DFT results

formula, space group, system, method, remark, lattice thermal conductivity perpendicular to the c axis at 300 K [W/(m K)], lattice thermal conductivity along the c axis at 300 K [W/(m K)]
4H-SiC, P63mc, "Y on C's site, 4H polytype, quasi-cubic (k) C site, charge +3, Y relaxed off the site, like an interstitial beside a vacancy, no free-carrier scattering, 1e20 defects/cm³", PBEsol (partly with r2SCAN force constants) + T-matrix and Boltzmann transport, "the same calculation in r2SCAN missed its lab check on dopants that give free carriers; the defect's scattering is probably a little low; from a small supercell, whose images affect the defect strongly; sensitive to a small gap between the defect's levels", 113, 113